Task: estimate the DD-r2SCAN result for Zn on Al's site next to Zn on Al's site in wurtzite AlN in P63mc (in its lowest form at each charge) (remark: not checked against measurements).
Answer: acceptor ionization energy (0/−1) 1.22 eV, pressure coefficient of ε(0/-1) − E$_V$ -5 meV/GPa and pressure coefficient of the energy separation from the (0/-1) level up to the CBM 49 meV/GPa

Task: estimate the DD-r2SCAN result for S incorporated on the O sublattice complexed with H at an interstitial site ($\mathrm{S_{O}}$–$\mathrm{H_{i}}$) in β-gallium(III) oxide (on the O site with 3 Ga neighbours at a mean 1.91 Å, net spin 1 μB at charge +2 and 0 μB at charge +1) (remark: one charge is never the lowest (negative U); the pair isn't bound at some charges).
Answer: E(+2/+1) - E$_{VBM}$ 1.42 eV and E$_{CBM}$ - E(+2/+1) 4.12 eV

Task: estimate the DFT-HSE06 result for Si incorporated on the Zn sublattice (SiZn) in ordered ZnSe$_{0.25}$S$_{0.75}$ in #215 (an ordered alloy) (remark: the host's gap may be too narrow).
Answer: E(+2/0) - E$_{VBM}$ 2.15 eV and E$_{CBM}$ - E(+2/0) 0.89 eV

Q: What does DD-RSH-CAM give for Pd at an interstitial site ($\mathrm{Pd_{i}}$) in cubic STO (remark: a lower state may be missing; less sure for a partly filled d or f shell; this method missed its lab check)?
A: The E(+2/+1) - E$_{VBM}$ is 3.17 eV, the E$_{CBM}$ - E(+2/+1) is 1.10 eV, the E(+1/0) - E$_{VBM}$ is 3.96 eV and the donor ionization energy (+1/0) is 0.31 eV.

Task: estimate the DFT-HSE06 result for Ni on La's site in hexagonal La2O3 in P-3m1 (net spin 4 μB at charge +1 and 3 μB at charge 0) (remark: the same atoms are lower as another defect; the host itself traps this carrier about as well).
Answer: E(+1/0) - E$_{VBM}$ 0.70 eV and donor ionization energy (+1/0) 4.54 eV

Q: What does G0W0 from r2SCAN + r2SCAN relaxation energies give for Nb incorporated on the B sublattice (NbB) in cubic boron arsenide in #216 (remark: less sure for a partly filled d or f shell; not converged with the cell's size; not checked against measurements)?
A: The E(+1/0) - E$_{VBM}$ is 0.96 eV and the acceptor ionization energy (0/−1) is 1.26 eV.

Task: estimate the HISS result for an oxygen divacancy (VO–VO) in alpha-aluminum oxide in #167 (net spin 1 μB at charge -1 and 0 μB at charge -2) (remark: this method missed its lab check).
Answer: E(−1/−2) - E$_{VBM}$ 8.26 eV and E$_{CBM}$ - E(−1/−2) 1.18 eV

Q: What does DD-RSH-CAM give for C incorporated on the In sublattice (CIn) in ordered In$_{0.25}$Al$_{0.75}$P in #215 (an ordered alloy) (remark: a charge may not be stable; this method missed its lab check)?
A: The E(+1/0) - E$_{VBM}$ is 1.79 eV, the donor ionization energy (+1/0) is 0.76 eV, the acceptor ionization energy (0/−1) is 1.87 eV and the E$_{CBM}$ - E(0/−1) is 0.68 eV.

Task: estimate the r2SCAN with HSE06 band edges result for Pt incorporated on the Ga sublattice (PtGa) in ordered Ga$_{0.125}$Al$_{0.875}$N in #8 (an ordered alloy) (remark: spin-orbit coupling matters here, and is left out; less sure for a partly filled d or f shell; an unsure finite-size correction; the host's gap may be too narrow).
Answer: E(−2/−3) - E$_{VBM}$ 4.32 eV and E$_{CBM}$ - E(−2/−3) 0.91 eV

Q: What does DD-RSH-CAM give for C on Te's site in Bi3SbTe6 in R-3m (an ordered alloy, on the 6c site with 3 Bi neighbours at a mean 3.07 Å) (remark: a lower state may be missing; spin-orbit coupling matters here, and is left out; this method missed its lab check)?
A: The E(−1/−2) - E$_{VBM}$ is 0.16 eV and the E$_{CBM}$ - E(−1/−2) is 0.41 eV.

Q: What does r2SCAN with HSE06 band edges give for Pt on Si's site in HfSiO4 in I41/amd (remark: spin-orbit coupling matters here, and is left out; less sure for a partly filled d or f shell; an unsure finite-size correction; the host's gap may be too narrow)?
A: The E(−2/−4) - E$_{VBM}$ is 5.02 eV and the E$_{CBM}$ - E(−2/−4) is 2.23 eV.

Q: What does r2SCAN+rVV10 with HSE06 band edges give for F at an interstitial site ($\mathrm{F_{i}}$) in ordered AlSb$_{0.5}$As$_{0.5}$ in #115 (an ordered alloy) (remark: not converged with the cell's size; a lower state may be missing; spin-orbit coupling matters here, and is left out)?
A: The acceptor ionization energy (0/−1) is 0.39 eV and the E$_{CBM}$ - E(0/−1) is 0.94 eV.